G0W0+BSE run on InCdF3 in Pm-3m, on the lattice of InZnF3 finished: refractive index at 589 nm with excitons = 1.999
DFT (PBEsol) run on CuTi2B2 in Cmmm, orthorhombic finished: density of states within about 0.2 eV of the Fermi level = 0.405 states/eV per atom, shear modulus (Hill average) = 150.9 GPa, Young's modulus (Hill average) = 361.6 GPa, Poisson's ratio (Hill average) = 0.198, longitudinal speed of sound in a polycrystal = 8.400 km/s, transverse speed of sound in a polycrystal = 5.153 km/s